Calculated properties

DFT-HSE06 gives rhombohedral calcium magnesium oxide CaMg₃O₈ in R3̄ an energy of mixing from MgO2 and CaO2 in the Pa-3 structure of 16.45 meV/atom.